Calculated properties

According to r2SCAN+rVV10, perovskite BaTiO3 with 2 Na for Ba and 1 O vacancy in 8 formula units (lowest arrangement found, stress-free, space group Pm) (remark: not checked against measurements) has a largest displacement of O from its ideal site of 0.20 Å.
According to binary-encounter-Bethe (BEB) theory on G0W0 levels//ωB97X-D3(BJ), gaseous GeClBr2 (name: dibromochlorogermyl radical) (remark: not checked against measurements) has a total electron-impact ionization cross section at 70 eV of 15.2 Å², a total electron-impact ionization cross section at 100 eV of 14.1 Å², a total electron-impact ionization cross section at 200 eV of 10.5 Å², a total electron-impact ionization cross section at 500 eV of 5.84 Å² and a total electron-impact ionization cross section at 1000 eV of 3.46 Å².
At the r²SCAN level, cleavage through a sheet of Si on N sites in the (100) plane of TiN (Fm-3m) (2.79 Si per nm² or 1 per 4 primitive cells of the plane, neutral cell, cut between atomic planes 2.12 Å apart, with Ti and N outermost on both sides) (remark: not checked against measurements) shows a change in the rigid work of separation per Si atom (from the pure crystal's) of -1.37 eV, a peak traction (in rigid separation) of 26.3 GPa and a relative change in the peak traction (from the pure crystal's) of -17.8 %.
According to DD-r2SCAN, a F dopant on an O site in wurtzite beryllium oxide (P63mc) (net spin 0 μB at charge +1 and 1 μB at charge 0) (remark: one charge is never the lowest (negative U); such values missed their lab check) has a relaxation energy (charge +1, from the geometry of charge 0) of 2.89 eV, a Huang Rhys factor (charge +1, from the geometry of charge 0) of 49, an effective phonon energy (charge +1, along the +1/0 configuration coordinate) of 55 meV, an effective phonon energy (charge 0, along the +1/0 configuration coordinate) of 55 meV and an emission width at 0 K (hole capture at charge 0) of 0.97 eV.
At the CCSD(T)//ωB97X-D3(BJ) level, the gas-phase dissociative ionization e⁻ + HNsBu2 → CH3CH2CHNHCH(CH3)CH2CH3⁺ + CH3 + 2 e⁻ (parent molecule: di-sec-butylamine) shows a thermochemical threshold energy at 0 K of 8.39 eV.
At the RPBE//rev-vdW-DF2 level, the reaction ScCp2Cl* → ScCp2* + Cl* on Al/Sc-terminated Al3Sc(111) precovered with 10.3 H per nm² (2.03 nm² cell) (remark: any barrier to entering the layer is left out) shows an energy of the transition state relative to the gas-phase reactant of 0.92 eV.
According to transition-state theory on RPBE with r2SCAN+rVV10's prefactor, a Pb adatom on Al(100) (remark: the same calculation in r2SCAN+rVV10 missed its lab check on barriers) has a rate per path of hopping in the easiest direction (25 °C) of 26000 s⁻¹, a rate per path of hopping in the easiest direction (100 °C) of 920000 s⁻¹, a rate per path of hopping in the easiest direction (250 °C) of 5.5e+07 s⁻¹ and a rate per path of hopping in the easiest direction (400 °C) of 5.3e+08 s⁻¹.
At the r2SCAN+rVV10 level, the etch step (*Ge)(*GeH)GeCl2 + Cl(g) → (*GeH)GeCl3 + *Ge• (Cl• breaking the Ge-Ge back bond; once the site has reacted with 1 HCl) on Ge(110) with every top Ge atom bearing a single H (1.36 nm² cell) shows a length of the new Ge-Cl bond in the product of 2.16 Å.
According to r2SCAN on r2SCAN+rVV10 geometries, the reaction Si-O + H2S → Si-SH + H-O of one molecule with one Si-O bond in borophosphosilicate glass with three B and two P to 14 Si (modelled as Si28B6P4O75) (at one 1.62 Å bond picked as typical, with the attacked Si bonded to 4 O, and the leaving O to 2 Si at an angle of 136° to the bond) (remark: barely checked against measurements; the glass is a bond-switching model; probably about 0.2 eV too low, to judge by coupled cluster on molecules) has a transition-state energy (relative to the free gas and the empty glass) of 2.62 eV and an activation barrier (from the molecule's lowest state beside the bond) of 1.77 eV.
According to HISS, an O vacancy with added OH near the interface of Si4O5N2 on Si(001) (0.3 Å into the amorphous Si4O5N2 from interface 1) (remark: one site in one model; a lower structure may be missing; a nearby site is lower; a lower state of another sort isn't counted; its depth differs with its charge; the same calculation in HSE06 missed its lab check) has a transition level above valence band of Si (+1/0) of 0.30 eV.
According to transition-state theory on HSE06-D3(BJ)//r2SCAN+rVV10 with a ωB97M-V cluster correction, the etch step (*O)3Si(OH) + H2O(g) → (*O)2Si(OH)2 + *OH (H2O breaking the Si-O back bond) on (10-10) face of α-quartz SiO2 carrying 7.6 vicinal silanol groups per nm² (1.31 nm² cell) (remark: r2SCAN+rVV10 missed its lab check on barriers) has a log10 of the rate of crossing the barrier in s⁻¹ (from the gas at 1 Torr, per free site, 25 °C) of -24.0, a log10 of the rate of crossing the barrier in s⁻¹ (from the gas at 1 Torr, per free site, 250 °C) of -13.0, a log10 of the rate of crossing the barrier in s⁻¹ (from the gas at 1 Torr, per free site, 600 °C) of -6.9, a log10 of the rate constant of crossing the barrier in s⁻¹ (from the adsorbed state, 25 °C) of -22.5, a log10 of the rate constant of crossing the barrier in s⁻¹ (from the adsorbed state, 250 °C) of -7.6 and a log10 of the rate constant of crossing the barrier in s⁻¹ (from the adsorbed state, 600 °C) of 0.4.
According to r²SCAN, a Se dopant on an O site in β-gallium(III) oxide (on the O site with 3 Ga neighbours at a mean 1.91 Å, net spin 1 μB at charge +3 and 0 μB at charge +2) (remark: one charge is never the lowest (negative U); such barriers missed their lab check, and real ones can be far lower) has a classical capture barrier from the configuration-coordinate curves (electron capture at charge +3) of 0.72 eV.
At the HSE06 level, a vacancy of Hf next to interstitial H in monoclinic HfO2 (P21/c) (net spin 0 μB at charge -1 and 1 μB at charge -2, in a metastable form at charge -2) (remark: one charge is never the lowest (negative U); the carrier changes its orbital on the way; one vibration describes it poorly; the host also self-traps holes; from an extrapolated curve; such barriers missed their lab check, and real ones can be far lower) shows a Marcus capture barrier (hole capture at charge -2) of 0.15 eV.
At the HSE06 level, a P dopant on a Ga site in luzonite-type Ga0.75Al0.25As (an ordered alloy) shows a zero phonon line (electron capture at charge +2) of 0.92 eV, a relaxation energy (electron capture at charge +2) of 0.17 eV, a mean phonon energy (electron capture at charge +2) of 28 meV, a lower bound on the Huang Rhys factor (electron capture at charge +2) of 6.3, a classical barrier to nonradiative capture (electron capture at charge +2) of 0.81 eV and an emission peak if radiative (electron capture at charge +2) of 0.75 eV.
At the RPBE on r2SCAN geometries level, a W dopant on a Ni site in nickel disilicide (Fm-3m) (rich limits set by the pure elements or spontaneous vacancies, ignoring other compounds) (remark: not checked against measurements) shows a solution energy (Ni-rich, W from bulk W) of 2.10 eV and a solution energy (Si-rich, W from bulk W) of 1.16 eV.
At the DD-PBE0 on r2SCAN geometries level, ordinary-density a-SiO2 from a bond-switching model, with one extra La atom (mean over cells' lowest sites) (remark: not checked against measurements; the glass is a bond-switching model) shows a transition level above valence band (+3/+2) of 5.05 eV, a transition level above valence band (+2/+1) of 5.38 eV and a transition level above valence band (+1/0) of 7.90 eV.
According to HSE06 + one-dimensional multiphonon theory, Se on O's site in monoclinic ZrO2 (P21/c) (on the O site with 3 Zr neighbours at a mean 2.09 Å, net spin 1 μB at charge +1 and 0 μB at charge 0) (remark: it has rearranged away from the named sites; one charge is never the lowest (negative U); the host also self-traps holes; from an extrapolated curve; such values missed their lab check badly, and real capture can be far faster) has a direct multiphonon capture cross-section at 300 K (hole capture at charge 0) of 8.6e-20 cm², a direct multiphonon capture cross-section at 150 K (hole capture at charge 0) of 4.1e-20 cm², a direct multiphonon capture cross-section at 450 K (hole capture at charge 0) of 2.2e-19 cm², a direct multiphonon capture coefficient at 300 K (hole capture at charge 0) of 5.5e-13 cm³/s and an activation energy of the capture cross-section near 300 K (hole capture at charge 0) of 0.05 eV.
According to r2SCAN+rVV10, Nb(110) + 3.3 N/nm² (adsorbed on the bare surface) (0.92 nm² cell) has a number of broken back bonds in the cell of 0.
According to r2SCAN + one-dimensional multiphonon theory with HSE06 coupling, an As dopant on an O site in zinc oxide (net spin 1 μB at charge 0 and 0 μB at charge -1) (remark: from an extrapolated curve; other routes probably dominate; such values missed their lab check badly, and real capture can be far faster) has a direct multiphonon capture cross-section at 300 K (hole capture at charge -1) of 4.6e-16 cm².
At the HSE06 on r2SCAN geometries level, an O atom (bonded to 4 In; 2.96 Å from the defect) at interstitial H (charge -1; as H on metal; nearest metals In at 1.9 Å, In at 2.0 Å, In at 2.9 Å, In at 3.1 Å and In at 3.3 Å) in a-In-Zn-O (cation ratio In:Zn = 5:1) (remark: such values missed their lab check; a learned potential made the glass; usually not the lowest form at this charge; includes a lasting rearrangement of the glass; the sign means little, as η is near 1) shows a quadrupole coupling C_Q of ¹⁷O of 1.53 MHz.
According to r²SCAN, a Ga atom (neighbours O at 1.83, 1.84, 1.86 and 1.95 Å; nearest metal Zn at 2.77 Å; 4.62 Å from the defect) at an O vacancy holding one H (charge 0; as H on metal; the missing O was bonded to 1 Ga and 2 Zn; nearest metals Ga at 1.7 Å, Zn at 2.0 Å, Zn at 2.1 Å, Ga at 2.9 Å and Zn at 3.3 Å) in amorphous Ga-Zn oxide (Ga:Zn = 1:1) (remark: not checked against measurements; a learned potential made the glass; it may ionize in a larger cell; this method's Ga and In couplings were 30 to 70% too small in two measured radicals; the isotropic part lacks core polarization; this form is never the stable one in HSE06) has an isotropic ⁶⁹Ga hyperfine coupling of 96.0 MHz, a principal ⁶⁹Ga hyperfine value (smallest in size) of 94.1 MHz, a principal ⁶⁹Ga hyperfine value (middle in size) of 94.4 MHz and a principal ⁶⁹Ga hyperfine value (largest in size) of 99.4 MHz.
According to HSE06, C on Si's site next to interstitial Co in diamond cubic Si (Fd-3m) (in its lowest form at each charge) has a relaxation volume (charge 0) of -23.9 Å³, a slope of the formation energy with tensile biaxial strain in the (001) plane (charge 0, minimum over orientations) of 151 meV/%, a slope of the formation energy with tensile biaxial strain in the (001) plane (charge 0, maximum over orientations) of 250 meV/%, a slope of the formation energy with tensile strain under uniaxial stress along [110] (charge 0, minimum over orientations) of 71 meV/% and a slope of the formation energy with tensile strain under uniaxial stress along [110] (charge 0, maximum over orientations) of 137 meV/%.
According to r2SCAN+rVV10, one Cr atom on free-standing pristine monolayer 1T-PtS2 (remark: this method missed its lab check; at its deepest site the atom has taken the place of one Pt, which it pushed off) has a binding energy (at its deepest site, against the free atom, positive if bound) of 2.74 eV and an energy relative to bulk Cr (at its deepest site) of 1.01 eV.
According to ωB97M-V/C-PCM//B3LYP-D4, Si–N bond cleavage by aqueous OH⁻ in the silicon nitride cluster model Si(OH)3-NH2 (6 further explicit waters, etchant at 1 mol/L, associative path) (remark: this method missed its lab check; the change with temperature is unreliable; ωB97M-V's Si-N barriers are far below those from measured etch rates) has a log10 of the Eyring rate per bond in s⁻¹ (80 °C, 1 mol/L of etchant) of 4.5.